First-principles data

compound  space group  case  functional  remark  result
an isolated pair of neutral Nb and Rh atoms  -  lowest electronic state found, relative to the separate atoms  scalar-relativistic ωB97M-V  not checked against measurements  interatomic potential at 1.3 Å 36.88 eV; interatomic potential at 1.4 Å 20.05 eV; interatomic potential at 1.5 Å 9.694 eV; interatomic potential at 1.6 Å 3.392 eV; interatomic potential at 1.8 Å -2.300 eV; interatomic potential at 2 Å -3.677 eV
rutile TiO2  P42/mnm  interstitial C  hybrid DFT (HSE06)  a lower state may be missing; this method missed its lab check on levels  zero-phonon transition energy for hole capture by the q = +3 defect 3.02 eV; reorganization energy for hole capture by the q = +3 defect 1.07 eV; ⟨ħω⟩ (h⁺ capture, initial q = +3) 85 meV; lower limit of the Huang-Rhys parameter for hole capture at q = +3 12.6; crossing-point barrier for nonradiative multiphonon hole capture by the center in charge state +3 0.89 eV; photoluminescence peak energy for radiative recombination of a valence-band hole with the defect in charge state +3 1.95 eV